{"compound": "Cs3LaPm2S6", "space_group": "C2/m", "method": "r2SCAN+rVV10", "mean Bader charge (Cs) [e]": 0.79, "mean Bader charge (La) [e]": 1.93, "mean Bader charge (Pm) [e]": 1.96, "mean Bader charge (S) [e]": -1.37}
{"compound": "LaN3W", "space_group": "P4mm", "method": "DFT (r2SCAN)", "mean Bader charge (La) [e]": 2.01, "mean Bader charge (W) [e]": 2.58, "mean Bader charge (N) [e]": -1.53}
{"compound": "MgNi15Ge4", "space_group": "P4/mmm", "method": "DFT (r2SCAN)", "mean Bader charge (Mg) [e]": 1.59, "mean Bader charge (Ni) [e]": -0.16, "mean Bader charge (Ge) [e]": 0.22}
{"compound": "InMgScSn", "space_group": "Pmmm", "method": "DFT (r2SCAN)", "mean Bader charge (Sc) [e]": 1.33, "mean Bader charge (Mg) [e]": 1.44, "mean Bader charge (In) [e]": -1.21, "mean Bader charge (Sn) [e]": -1.56}
{"compound": "Co3IrNi3", "space_group": "P63/m", "method": "DFT (r2SCAN)", "mean Bader charge (Co) [e]": 0.29, "mean Bader charge (Ni) [e]": -0.03, "mean Bader charge (Ir) [e]": -0.77}
{"compound": "PuHSe", "space_group": "P-6m2", "method": "DFT (r2SCAN)", "mean Bader charge (Pu) [e]": 1.71, "mean Bader charge (H) [e]": -0.57, "mean Bader charge (Se) [e]": -1.14}
{"compound": "(H3O)SbBr6·2H2O", "space_group": "P21/c", "method": "r2SCAN+rVV10", "mean Bader charge (Sb) [e]": 1.83, "mean Bader charge (O) [e]": -1.24, "mean Bader charge (H) [e]": 0.64, "mean Bader charge (Br) [e]": -0.44}
{"compound": "Rb2Y2PaSe6", "space_group": "C2/m", "method": "r2SCAN+rVV10", "mean Bader charge (Rb) [e]": 0.81, "mean Bader charge (Y) [e]": 1.97, "mean Bader charge (Pa) [e]": 2.12, "mean Bader charge (Se) [e]": -1.28}
{"compound": "SrAu2Sn3", "space_group": "C2/m", "method": "DFT (r2SCAN)", "mean Bader charge (Sr) [e]": 1.42, "mean Bader charge (Au) [e]": -1.04, "mean Bader charge (Sn) [e]": 0.22}
{"compound": "Sb", "space_group": "I41/amd", "method": "r2SCAN+rVV10", "mean Bader charge (Sb) [e]": 0.00}
{"compound": "Ho5O12Re2", "space_group": "C2/m", "method": "DFT (r2SCAN)", "mean Bader charge (Ho) [e]": 2.21, "mean Bader charge (Re) [e]": 2.29, "mean Bader charge (O) [e]": -1.30}
{"compound": "Cl2Cs2F4Tc", "space_group": "C2/m", "method": "r2SCAN+rVV10", "mean Bader charge (Cs) [e]": 0.91, "mean Bader charge (Tc) [e]": 2.18, "mean Bader charge (Cl) [e]": -0.59, "mean Bader charge (F) [e]": -0.71}
{"compound": "Ir2Sc5", "space_group": "C2/c", "method": "DFT (r2SCAN)", "mean Bader charge (Sc) [e]": 1.32, "mean Bader charge (Ir) [e]": -3.30}
{"compound": "HfIrTi2", "space_group": "Immm", "method": "DFT (r2SCAN)", "mean Bader charge (Hf) [e]": 0.90, "mean Bader charge (Ti) [e]": 0.81, "mean Bader charge (Ir) [e]": -2.52}
{"compound": "Mg3Sc", "space_group": "P4/mmm", "method": "DFT (r2SCAN)", "mean Bader charge (Sc) [e]": 0.86, "mean Bader charge (Mg) [e]": -0.29}
{"compound": "RbYZnSe3", "space_group": "Cmcm", "method": "r2SCAN+rVV10", "mean Bader charge (Rb) [e]": 0.82, "mean Bader charge (Y) [e]": 1.97, "mean Bader charge (Zn) [e]": 0.72, "mean Bader charge (Se) [e]": -1.17}
{"compound": "Cl8In2SnU", "space_group": "P-1", "method": "r2SCAN+rVV10", "mean Bader charge (In) [e]": 0.80, "mean Bader charge (U) [e]": 2.38, "mean Bader charge (Sn) [e]": 1.36, "mean Bader charge (Cl) [e]": -0.67}
{"compound": "Br4GaTlZn", "space_group": "P21/m", "method": "r2SCAN+rVV10", "mean Bader charge (Tl) [e]": 0.72, "mean Bader charge (Zn) [e]": 1.00, "mean Bader charge (Ga) [e]": 0.69, "mean Bader charge (Br) [e]": -0.60}
{"compound": "Ge2LaMn6Sn4", "space_group": "P6/mmm", "method": "DFT (r2SCAN)", "mean Bader charge (La) [e]": 1.37, "mean Bader charge (Mn) [e]": 0.39, "mean Bader charge (Sn) [e]": -0.41, "mean Bader charge (Ge) [e]": -1.04}
{"compound": "La3NOSe2", "space_group": "C2/m", "method": "DFT (r2SCAN)", "mean Bader charge (La) [e]": 1.91, "mean Bader charge (O) [e]": -1.37, "mean Bader charge (N) [e]": -1.70, "mean Bader charge (Se) [e]": -1.33}
{"compound": "AgCl6CsSn", "space_group": "P312", "method": "r2SCAN+rVV10", "mean Bader charge (Cs) [e]": 0.90, "mean Bader charge (Ag) [e]": 0.64, "mean Bader charge (Sn) [e]": 2.15, "mean Bader charge (Cl) [e]": -0.61}
{"compound": "O3Sr", "space_group": "Aea2", "method": "DFT (r2SCAN)", "mean Bader charge (Sr) [e]": 1.66, "mean Bader charge (O) [e]": -0.55}
{"compound": "O6Pm2U", "space_group": "Immm", "method": "DFT (r2SCAN)", "mean Bader charge (Pm) [e]": 2.24, "mean Bader charge (U) [e]": 2.98, "mean Bader charge (O) [e]": -1.24}
{"compound": "O3PbTe", "space_group": "C2/c", "method": "DFT (r2SCAN)", "mean Bader charge (Pb) [e]": 1.44, "mean Bader charge (Te) [e]": 2.29, "mean Bader charge (O) [e]": -1.24}